Computed values

DFT-r2SCAN predicts that O at the Σ3 (111)[1-10] symmetric tilt grain boundary in fcc Ir (substituting for Ir 3.4 Å from the boundary plane, one solute atom per 0.77 nm²) (remark: this method missed its lab check; the solute relaxes over 1 Å off that site) has an E_seg vs. substitutional solute in bulk Ir (E_seg < 0: segregation favored) of -0.19 eV.